Task: estimate the B2GP-PLYP-D3(BJ)//ωB97X-D3(BJ) result for the gas-phase ion-pair formation e⁻ + InMe2(iPr-amd) → InMe2⁺ + iPr-amd⁻ + e⁻ (iPr-amd: N,N'-diisopropylacetamidinato) (remark: not checked against measurements).
Answer: 0 K thermochemical limit for the reaction 7.73 eV

Q: What does r²SCAN-D4//ωB97X-D3(BJ) give for the gas-phase ion-pair formation e⁻ + CoCp(NCMe) → CoCp⁻ + MeCN⁺ + e⁻ (NCMe: acetonitrile) (remark: not checked against measurements; a ground state's spin is unsure; a structure keeps a stray imaginary mode)?
A: The 0 K thermochemical limit for the reaction is 12.65 eV.

Q: What does CCSD(T)//ωB97X-D3(BJ) give for the gas-phase dissociative electron attachment e⁻ + Te(NH2)(NEt2) → Te(NEt2) + NH2⁻ (remark: not checked against measurements)?
A: The 0 K thermochemical limit for the reaction is 1.48 eV.

Q: What does PBE0-D3(BJ)//ωB97X-D3(BJ) give for the gas-phase ion-pair formation e⁻ + Pd(NH2)(acac) → Pd(NH2)⁺ + acac⁻ + e⁻ (acac: acetylacetonato) (remark: not checked against measurements)?
A: The 0 K thermochemical limit for the reaction is 7.93 eV.